Calculated properties

We ran r²SCAN-D4//ωB97X-D3(BJ) on the gas-phase formation of MoO2(CH3CH2O)Cl and HCl from MoO2Cl2 and CH3CH2OH by protonolysis (remark: the same calculation in ωB97M-V missed its lab check on activation energies) and found that its activation enthalpy ΔH‡ at 298 K for the singlet pathway from isolated reactants is 9.6 kJ mol⁻¹. We ran PW6B95-D3(BJ)//ωB97X-D3(BJ) on the ligand-exchange pathway from SiH2(CH3)2 + BH3 to SiH3CH3 + BH2CH3 in the gas phase (remark: not checked against measurements) and found that its activation enthalpy ΔH‡ at 298 K for the singlet pathway from isolated reactants is 39.1 kJ mol⁻¹. When the gas-phase reaction WCl5 + SiH3OH → W(OSiH3)Cl4 + HCl (second reactant: a molecular model of a lone silanol, in its smallest model; surface modeled: silica) is calculated with PW6B95-D3(BJ)//ωB97X-D3(BJ) (remark: not checked against measurements; strong spin-orbit coupling is left out), the Δ‡H at 298 K (doublet PES, referenced to separated reactants) is -4.5 kJ mol⁻¹. We ran ωB97M-V//ωB97X-D3(BJ) on the gas-phase abstraction MoH2(EtCp)2 + CH3 → MoH2(cyclo[C(CHCH3)CHCHCHCH])(EtCp) + CH4 (remark: this method missed its lab check on activation energies) and found that its Δ‡H at 298 K (doublet PES, referenced to separated reactants) is 37.5 kJ mol⁻¹. When the gas-phase oxygen transfer Ru(CH3)Cp(CO) + N2O → RuO(CH3)Cp(CO) + N2 is calculated with PBE0-D3(BJ)//ωB97X-D3(BJ) (remark: the same calculation in ωB97M-V missed its lab check on activation energies; spin-contaminated; a far lower saddle may exist), the activation enthalpy ΔH‡ at 298 K for the singlet pathway from isolated reactants is 46.9 kJ mol⁻¹. When the gas-phase oxidative-addition pathway from MoCl4 + H2S to MoH(SH)Cl4 is calculated with PBE0-D3(BJ)//ωB97X-D3(BJ) (remark: the same calculation in ωB97M-V missed its lab check on activation energies), the activation enthalpy ΔH‡ at 298 K for the singlet pathway from isolated reactants is 102.4 kJ mol⁻¹. We ran ωB97M-V//ωB97X-D3(BJ) on the gas-phase abstraction HfF4 + GeH3 → HfF3 + GeH3F (remark: this method missed its lab check on activation energies; the saddle lies below the separated products; strong spin-orbit coupling is left out) and found that its Δ‡H at 298 K (doublet PES, referenced to separated reactants) is 90.6 kJ mol⁻¹. When the ligand-exchange pathway from MoO2(CH3)Br + Al(CH3)3 to MoO2(CH3)2 + Al(CH3)2Br in the gas phase is calculated with PW6B95-D3(BJ)//ωB97X-D3(BJ) (remark: not checked against measurements; the saddle lies below the separated products; a lower saddle may exist), the activation enthalpy ΔH‡ at 298 K for the singlet pathway from isolated reactants is -51.7 kJ mol⁻¹. We ran ωB97M-V//ωB97X-D3(BJ) on the gas-phase protolysis Ni(CH2CHCH2)Cp + CH3CH2OH → Ni(CH3CH2O)Cp + CH3CHCH2 (remark: this method missed its lab check on activation energies) and found that its enthalpy of activation at 298 K (triplet pathway, from separated reactants) is 56.6 kJ mol⁻¹. When the gas-phase formation of Al(CH3)F2 and CH4 from Al(CH3)2F and HF by protonolysis is calculated with r²SCAN-D4//ωB97X-D3(BJ) (remark: the same calculation in ωB97M-V missed its lab check on activation energies), the activation enthalpy ΔH‡ at 298 K for the singlet pathway from isolated reactants is -40.5 kJ mol⁻¹. When the gas-phase protolysis Hf(N(CH3)2)3Cp + CH3OH → Hf(N(CH3)2)2(CH3O)Cp + HN(CH3)2 is calculated with ωB97M-V//ωB97X-D3(BJ) (remark: this method missed its lab check on activation energies; a lower saddle may exist), the activation enthalpy ΔH‡ at 298 K for the singlet pathway from isolated reactants is -25.8 kJ mol⁻¹. When the gas-phase formation of TaH3I2 and HI from TaH2I3 and H2 by protonolysis is calculated with PBE0-D3(BJ)//ωB97X-D3(BJ) (remark: the same calculation in ωB97M-V missed its lab check on activation energies; the saddle lies below the separated products), the activation enthalpy ΔH‡ at 298 K for the singlet pathway from isolated reactants is 132.5 kJ mol⁻¹.